{"formula": "monoclinic Hf4SSe7", "sg": "Pm, monoclinic", "case": "Ta dopant on a Hf site (site 3 of 4), 1-in-8 replacement", "xc": "r2SCAN+D3(BJ)", "lattice parameter a [Å]": 6.422, "b [Å]": 3.709, "lattice parameter c [Å]": 12.35, "mean dopant-site bond length (CN = 6) [Å]": 2.579, "per-atom volume change ΔV/V_0 [%]": -1.735}
{"formula": "tetragonal MgHgZn2Se4", "sg": "I-42m, tetragonal", "case": "I dopant on a Se site, 1-in-16 replacement", "xc": "DFT-r2SCAN", "lattice parameter a [Å]": 5.857, "lattice parameter c [Å]": 12.04, "mean dopant-site bond length (CN = 4) [Å]": 3.011, "per-atom volume change ΔV/V_0 [%]": 2.543}
{"formula": "Ti5O9", "sg": "P-1", "case": "In substituting for Ti (site 1 of 6), 1 in 10", "xc": "DFT-r2SCAN", "lattice parameter a [Å]": 5.627, "b [Å]": 7.129, "lattice parameter c [Å]": 8.516, "mean dopant-site bond length (CN = 6) [Å]": 2.147, "per-atom volume change ΔV/V_0 [%]": 2.082}
{"formula": "monoclinic calcium molybdate", "sg": "C2/c, monoclinic", "case": "Sc dopant on a Mo site, 1-in-4 replacement", "xc": "DFT-HSE06", "lattice parameter a [Å]": 5.298, "lattice parameter c [Å]": 11.46, "mean dopant-site bond length (CN = 4) [Å]": 2.006, "per-atom volume change ΔV/V_0 [%]": 2.167}